First-principles data

alpha-Al2O3 in R-3c, C on Al's site next to Hf on Al's site, charge +2, atom: C with 3 O at 1.30 Å, part of the defect / r2SCAN ΔSCF (remark: such values missed their lab check) / initial-state part of the C 1s shift (relative to C on Al's site at charge +1) 0.26 eV
hydroxylated (0001) surface of hexagonal La2O3 with 10.0 OH groups per nm², C atom (in C12H29N3Ta; bonded to 3 H and C; one of 7 alike) of the adsorbed product of the step O-H* + Ta(NtBu)(NEt2)3 → O-Ta(NtBu)(NEt2)2* + HNEt2, coverage 0.83 per nm² / r2SCAN ΔSCF on r2SCAN+rVV10 geometries (remark: not checked against measurements; one of several forms of this termination; the surface is metastable, as it has a lower form; the product may have lower forms) / initial-state part of the C 1s shift (relative to C bonded to 3 H and C in gaseous Ta(NtBu)(NEt2)3, C-C 1.53 Å) -0.45 eV
clean Cu(111), C atom (bonded to 2 H and 2 C; one of 2 alike) of intact adsorbed BuNH2, coverage 1.14 per nm² / r2SCAN ΔSCF on r2SCAN+rVV10 geometries (remark: not checked against measurements) / initial-state part of the C 1s shift (relative to C bonded to 2 H and 2 C in gaseous BuNH2, a mean over 2 such atoms, after adding the adsorbate-free surface's work function) 1.20 eV
aminated m-HfO2(001) surface with bridging NH2 and bridging OH coverages of 3.8 and 3.8 nm⁻², respectively, C atom (in C7H5CoO2; bonded to H, 2 C and Co; one of 5 alike) of reacted CoCp(CO)2 (turned into C7H7CoNO2 (with NH2 from the slab, on Hf)), coverage 0.95 per nm² / r2SCAN ΔSCF on r2SCAN+rVV10 geometries (remark: not checked against measurements; the surface is metastable, as it has a lower form; other products may be lower) / initial-state part of the C 1s shift (relative to C bonded to H, 2 C and Co in gaseous CoCp(CO)2) -0.75 eV